interstitial Ga near the interface of amorphous HfO2 on amorphous InGaZn4O7, 0.1 Å into the amorphous HfO2 from interface 2, bonded to 5 O at charge +3, bonded to 5 O at charge +1 by HSE06 (remark: one site in one model; one charge is only metastable; this method missed its lab check; includes rebonding) → vertical level above valence band of amorphous InGaZn4O7 (charge +2 to +3) 1.15 eV, relaxation energy after the vertical transition (charge +2 to +3) 2.97 eV, mass-weighted displacement ΔQ between the charge states (+3/+2) 16.0 amu^½ Å